Simulation summary

Calculations on Rb5AgO2Te (space group P4/mmm) with r2SCAN+D4 yield an ε(0) of 7.1.

With DFT-r2SCAN, we obtain for Lu3GaInN5 (space group Imm2) (remark: doubtful) an average high-frequency dielectric constant of 9.129 and an orientationally averaged refractive index in the long-wavelength limit of 3.021.

Calculations on SrRuZnH6 (space group R3m) with PBE0 yield a theoretical lowest direct bandgap of 4.315 eV, a C11 of 95.97 GPa, a C12 of 46.92 GPa, a C13 of 28.39 GPa, a C33 of 67.65 GPa and a C44 of -8.73 GPa.

With r2SCAN+D3(BJ), we obtain for Cu2HgZrSe2Te2 (space group Fmm2) (+2% biaxial strain in the (100) plane, other dimensions held) a theoretical band gap Eg of 0.44 eV.

With SCAN+rVV10, we obtain for PdRh2 (space group Immm) an atomic volume of 13.8 Å3/atom.

With DFT-r2SCAN, we obtain for K2ScSbTe3S (space group Pm) (+2.4% uniaxial strain along [001], other dimensions held) an ε(0) of 21.3.

Calculations on Mg3Y3Zn2Al (space group P-62m) with AM05 (remark: doubtful: it relaxed to a cell whose proportions differ from the given one's by over 8%) yield an E_f of -0.24 eV per atom.

Calculations on Cd4HgS3Te2 (space group R3m) with HISS+SOC yield a theoretical lowest direct bandgap of 0.325 eV.

Calculations on VMo3 (space group Fm-3m) with DFT-PBEsol (remark: doubtful: two programs disagree under PBEsol) yield a ρ(300 K) of 4.8 micro-ohm cm.

Calculations on HfMgAl2 (space group P4/mmm) with DFT-PBEsol yield a theoretical band gap Eg of 0.00 eV.

With DFT-r2SCAN, we obtain for KNaLiSb (space group R3m) an atomic volume of 33.0 Å3/atom.

With WC, we obtain for half-Heusler NbIrSn an E_f of -0.55 eV per atom.

With DFT-r2SCAN, we obtain for Ta2RhRu (space group P4/mmm) (remark: doubtful) an average band velocity magnitude at EF of 3.709 10⁵ m/s.

With PET-OMAD-S (machine-learned potential), we obtain for In4PSb3 (space group R3m) an E_f of -0.07 eV per atom.

With r2SCAN+rVV10, we obtain for Hf2CrIn (space group P4/mmm) (+2.4% uniaxial strain along [100]) a density of states within about 0.2 eV of the Fermi energy of 0.596 states/eV per atom, an average band velocity magnitude at EF of 3.437 10⁵ m/s, a strain energy of 4.870 meV atom⁻¹ and an applied uniaxial stress (σ > 0 for tension) of 3.318 GPa.

With DFT-PBEsol, we obtain for PtAl7 (space group Fm-3m) a lowest Γ-point phonon frequency excluding acoustic modes (imaginary reported as negative) of 77.52 cm⁻¹, an electron-phonon coupling parameter of 0.504 and an electron MFP at 300 K of 8.502 nm.

Calculations on HgS (space group P42/mnm) with MS0 yield a theoretical band gap Eg of 0.00 eV. Experimentally, HgS (α (cinnabar, hexagonal), P3121) has a band gap of 2.0 eV.

Calculations on LiICl2 (space group P63/mmc) with WC yield an atomic volume of 26.9 Å3/atom.

With vdW-DF-cx, we obtain for Cu4Zn2Al (space group I4/mmm) an atomic volume of 13.7 Å3/atom.

With DFT-PBEsol, we obtain for CsRbCa2Bi2 (space group P4mm) (remark: doubtful) an ε(0) of 12.1.

With DFT-r2SCAN, we obtain for CdZn4SeTe4 (space group Imm2) a harmonic average of the effective mass of holes over crystal directions of 0.254 m₀.

With DFT-r2SCAN, we obtain for Cd2STe (space group Pmn21) (at 1.5 GPa) a lowest Γ-point phonon frequency excluding acoustic modes (imaginary reported as negative) of 30.27 cm⁻¹.

Calculations on NaCdBi (space group F-43m) with SOGGA yield a longitudinal wave velocity of the polycrystalline aggregate of 2.819 km/s, a shear sound speed (polycrystalline) of 1.484 km/s and an elastic Debye temperature θD of 161.0 K.

Calculations on Al2Se5 (space group I4/m) with DFT-HSE06 yield a theoretical lowest direct bandgap of 2.555 eV.